Simulation summary

tetragonal Mn$_2$RuAuSb$_2$ in P$\bar{4}$m2, +2% uniaxial strain along [110]
functional: PBEsol
V/N: 19 Å^3/atom